DFT results

low-density a-InGaZnO4 (ρ = 4.75 g/cm³), O atom (neighbours Ga at 1.83 Å (which has 4 O), Ga at 1.87 Å (4 O), Zn at 2.02 Å (4 O); 2.53 Å from the defect) at an O vacancy holding one H (charge -1; as H on metal; the missing O was bonded to 2 In and 1 Zn; nearest metals In at 2.1 Å, In at 2.1 Å, Zn at 2.2 Å, Zn at 2.7 Å and Zn at 3.6 Å); LAK on r2SCAN geometries (remark: such values missed their lab check; a learned potential made the glass; metals trap two of the electrons, and in HSE06 such forms are almost never as stable as charge +1); ¹⁷O quadrupolar coupling constant C_Q: 4.28 MHz; asymmetry parameter η of the electric field gradient tensor: 0.54